DFT results

With DFT-r2SCAN, we obtain for the Nb-Mo compound Nb₉Mo₇ (space group P4/mmm, #123) (spin-orbit: if heavy) a minimum eigenvalue of the electron-phonon resistivity tensor ρe-ph at room temperature of 6.28 μΩ·cm, a ρ_max/ρ_min over crystal directions of 1.45, a r2SCAN Ziman electron-phonon resistivity at 77 K, SOC-corrected where applicable of 0.89 μΩ·cm, a r2SCAN phonon-limited temperature coefficient of resistivity α at room temperature with any correction for spin-orbit coupling of 0.373 % per K, a Drude relaxation time at room temperature (r2SCAN, with any spin-orbit correction) of 12.9 fs and a Drude plasma energy at the r2SCAN level, with any correction for the spin-orbit interaction of 7.38 eV.
Calculations on Sc5P4Se (space group I4/m) with DFT-PBEsol yield a minimum eigenvalue of the electron-phonon resistivity tensor ρe-ph at room temperature of 13.53 μΩ·cm, a ρ_max/ρ_min over crystal directions of 1.08, a phonon-limited electrical resistivity at 77 K from the Ziman formula of 1.14 μΩ·cm, a temperature coefficient of resistivity (TCR) due to electron-phonon scattering at room temperature of 0.412 % per K, a Drude relaxation time at room temperature of 24.4 fs and a ħω_p (PBEsol) of 3.75 eV.